Calculated properties

Calculations on CsBe₄As₃ (space group P4/mmm) with DFT-HSE06 (remark: doubtful: it includes the strain energy of another functional's geometry) yield a formation enthalpy of -0.34 eV atom⁻¹.